With PBE+U, we obtain for Na3CrB2O6 in P21/c a ΔH_f of -2.45 eV/atom.
With SevenNet-0 (machine-learned potential), we obtain for rhombohedral CePbAl₂O₆ in R32 a ΔH_f of -2.67 eV/atom.
With SCAN, we obtain for La3ScO6 in R-3 (remark: doubtful: it includes the strain energy of another functional's geometry) a ΔH_f of -3.83 eV/atom.
Calculations on monoclinic Tl₃Ga₃Se₅Te in Cm with PET-OMAD-S+D3(BJ) (machine-learned potential) yield a ΔH_f of -0.28 eV/atom.